{"formula": "hexafluorobutadiene adsorbed on bare cubic TaN(100), distorted", "case": "coverage 0.65 per nm², intact", "xc": "r2SCAN+rVV10", "remark": "the thin slab distorts; the surface is metastable, as it has a lower form; at best metastable, as a reacted form is lower in r2SCAN+rVV10", "minimum C-Ta distance between adsorbate C and surface Ta [Å]": 2.27, "minimum F-Ta distance between adsorbate F and surface Ta [Å]": 2.45, "largest change in C-C bond length on adsorption [Å]": 0.200, "largest change in C-F bond length on adsorption [Å]": 0.158}
{"formula": "gaseous Sn(allyl)Me3⁺", "case": "doublet, cation of: (allyl)trimethyltin", "xc": "ωB97X-D3(BJ)", "ZPE correction [eV]": 4.855}
{"formula": "Au–Bi pair (neutral atoms, isolated)", "case": "lowest electronic state found, spin-unrestricted", "xc": "scalar-relativistic r2SCAN", "net number of unpaired spins at a separation of 1.1 Å": 0.00, "net number of unpaired spins at a separation of 1.2 Å": 0.00, "net number of unpaired spins at a separation of 1.3 Å": 2, "net number of unpaired spins at a separation of 1.4 Å": 2, "net number of unpaired spins at a separation of 1.5 Å": 2, "net number of unpaired spins at a separation of 1.6 Å": 2}
{"formula": "outward migration of hydrogen at Rh(111)", "case": "the most weakly bound atom of an adsorbed layer of 10.6 H atoms/nm² (6 per cell), with the others left on the surface, from its most stable site 2.15 to 4.3 Å deep to that up to 2.15 Å deep", "xc": "rev-vdW-DF2", "remark": "not checked against measurements", "effective barrier for the overall process, ZPE not included [eV]": 0.43, "zero-point energy correction to the barrier [eV]": 0.09, "frequency prefactor evaluated at 300 °C [s⁻¹]": 6e+12}
{"formula": "gas-phase reaction MgF2 → MgF + F", "xc": "a collision-limit estimate on PBE0-D3(BJ)", "remark": "not checked against measurements", "log10 of an upper bound on the high-pressure rate constant in s⁻¹ at 200 °C": -44.2, "log10 of an upper bound on the high-pressure rate constant in s⁻¹ at 300 °C": -33.5, "log10 of an upper bound on the high-pressure rate constant in s⁻¹ at 400 °C": -26.1}
{"formula": "[MoOCl₄···SiF(OSiH₃)₃]‡ transition state on the gas-phase pathway to MoOCl₃F + SiCl(OSiH₃)₃", "case": "singlet path; second reactant: a molecular model of a fluoride; surface modeled: silica", "xc": "ωB97X-D3(BJ)", "length of the forming Si–Cl bond [Å]": 2.19, "Si–Cl Mayer bond order (forming bond)": 0.74}
{"formula": "α-Al₂O₃", "case": "interstitial Br atom, in the lowest form on its migration path", "xc": "r2SCAN meta-GGA", "remark": "not checked against measurements", "relaxation volume in charge state -1 with the Fermi level at the valence band maximum [Å^3]": 28.2, "relaxation volume (charge state -1, electron reservoir at the CBM) [Å^3]": 20.3}
{"formula": "RhAl (CsCl prototype), Σ3 (111)[11̄0] symmetric tilt grain boundary, Si on Al site", "case": "most stable site, one solute atom per 0.61 nm²", "xc": "r2SCAN meta-GGA", "distance between the silicon solute and its closest rhodium neighbor [Å]": 2.41, "distance between the silicon solute and its closest aluminum neighbor [Å]": 2.42, "atomic volume of the Si solute (Voronoi) [Å^3]": 12.9}
{"formula": "CH3CH(CH2)NC adsorbed on Ni(111)", "xc": "rev-vdW-DF2", "remark": "this method missed its lab check", "E_form (ref. CH₄(g), NH₃(g), H₂(g)) [eV]": 4.03}
{"formula": "2H-WSe2 (P63/mmc) with Ta on 2% of the W sites (3.2×10²⁰ cm⁻³)", "case": "bulk layered crystal, periodic array of neutral dopants, at the undoped r2SCAN+rVV10 lattice, no spin-orbit coupling", "xc": "TASK on r2SCAN+rVV10 geometries", "remark": "the same calculation in HSE06 missed its lab check; the sampled k-points may miss some valleys", "optical effective mass of holes m*_opt [m_0]": 0.848, "bare plasma energy [eV]": 0.724}
{"formula": "adsorbate-free monoclinic HfO₂(001) surface", "case": "ordered monolayer of the alcohol C18H38O (R-OH → RO* + H*, R = octadecyl, H* on a surface anion)", "xc": "rev-vdW-DF2", "remark": "this kind of calculation missed its lab check", "packing density with the lower energy per molecule (2.53 vs. 3.79) [molecules/nm²]": 2.53}
{"formula": "amorphous InGaZnO4 with 6.9 OH per nm²", "case": "tricarbonyl(trimethylenemethane)ruthenium adsorbed on a full inhibitor layer of butanethiol (bound by BuSH + OH* → C4H9S* + H2O; 5.2 per nm²), 1.16 nm² cell", "xc": "optB88-vdW//r2SCAN+rVV10", "remark": "not checked against measurements; one patch of a glass that a learned potential made; the slab has a lower form", "E_ads of the molecule (negative = bound) [eV]": -0.74}
{"formula": "Al₄Ca", "sg": "I4/mmm, no. 139", "case": "interstitial N atom", "xc": "RPBE", "remark": "not checked against measurements", "formation energy above that of the most favorable N site, at the Al-rich extreme where the formation energy of a native defect falls to zero [eV]": 0.00, "formation energy above that of the most favorable N site, at the Ca-rich extreme where the formation energy of a native defect falls to zero [eV]": 0.09, "defect formation energy relative to the lowest-energy N site, with chemical potentials halfway between their extremes [eV]": 0.00}
{"formula": "vacuum-separated Hf₀.₅Zr₀.₅O₂ (101) slab containing 8 cation planes and constructed from the non-centrosymmetric orthorhombic structure (space group Pca2_1)", "case": "polar axis c, Hf and Zr in alternate planes, at +3% biaxial strain, with 1 × (OH⁻ added on the positive face and H⁺ added on the negative face) per 39 Å² cell", "xc": "r2SCAN+rVV10", "remark": "not checked against measurements", "effective coordination number in cation layer 1, counted from the positively polarized surface": 5.6, "effective coordination number in cation layer 2, counted from the positively polarized surface": 6.1, "effective coordination number in cation layer 3, counted from the positively polarized surface": 6.7, "effective coordination number in cation layer 4, counted from the positively polarized surface": 6.6, "effective coordination number in cation layer 5, counted from the positively polarized surface": 6.6, "effective coordination number in cation layer 6, counted from the positively polarized surface": 6.5}
{"formula": "Li–Hg pair (neutral atoms, isolated)", "case": "lowest electronic state found, positive if the Hg end is positive", "xc": "scalar-relativistic r2SCAN", "net electric dipole at a pair distance of 1.5 Å [D]": -2.68, "net electric dipole at a pair distance of 1.6 Å [D]": -2.68, "net electric dipole at a pair distance of 1.8 Å [D]": 1.10, "net electric dipole at a pair distance of 2 Å [D]": 0.44, "net electric dipole at a pair distance of 2.2 Å [D]": -0.03, "net electric dipole at a pair distance of 2.4 Å [D]": -0.35}
{"formula": "the W adatom on bcc W(310)", "case": "ideal cut", "xc": "r2SCAN meta-GGA", "remark": "not checked against measurements", "effective attempt frequency ν* (Vineyard) for migration along [001] [THz]": 3.1, "magnitude of the imaginary mode frequency at the saddle point for the hop along [001] [THz]": 1.5}